## K3Ac3NpO8 (space group R-3m)
r2SCAN results
valence-band hole effective mass within the ab plane: 28 m₀
hole effective mass along c: 20 m₀

## GaSiO3 (space group P-31m)
r2SCAN results
valence-band hole effective mass within the ab plane: 1.6 m₀
hole effective mass along c: 0.30 m₀

## K2AgZnCl5 (space group Cmc21)
r2SCAN+rVV10 results
hole mass along the a-axis: 1.6 m₀
hole effective mass along c: 14 m₀

## Cu2CdSnSe2S2 (space group C2)
r2SCAN results
m_h* (12° from c*): 0.75 m₀
effective hole mass parallel to b: 0.87 m₀
hole effective mass at 12° from the a axis: 1.1 m₀

## LiTa3Ir4Sb4 (space group I-42m)
r2SCAN results
valence-band hole effective mass within the ab plane: 0.88 m₀
hole effective mass along c: 1.3 m₀

## InTiSnCl6 (space group C2)
r2SCAN+U+rVV10 results
m_h* at 13° from [101]: 1.8 m₀
m_h* at 2° from [10−1]: 3.2 m₀
effective hole mass parallel to b: 3.2 m₀

## SrGeN2 (space group Pbca)
r2SCAN results
effective hole mass parallel to b: 1.4 m₀
hole mass along the a-axis: 3.3 m₀
hole effective mass along c: 4.0 m₀

## ScPS4 (space group P21/c)
r2SCAN+rVV10 results
effective hole mass parallel to b: 1.1 m₀
hole effective mass at 13° from the c axis: 1.2 m₀
hole effective mass at 13° from the normal to the bc plane: 7.2 m₀

## LaSnF7 (space group P21/c)
r2SCAN results
effective hole mass parallel to b: 7.0 m₀

## Rb2MnF6 (rubidium hexafluoromanganate(IV)) (space group P63mc)
r2SCAN+U results
valence-band hole effective mass within the ab plane: 38 m₀

## Na2Mg3(SO4)3(OH)2·4H2O (space group Cmc21)
r2SCAN results
hole effective mass along c: 6.8 m₀
effective hole mass parallel to b: 34 m₀

## C11H20N2O2 (space group Pc)
r2SCAN+rVV10 results
hole effective mass at 3° from the c axis: 5.4 m₀
hole effective mass at 3° from the normal to the bc plane: 22 m₀
effective hole mass parallel to b: 30 m₀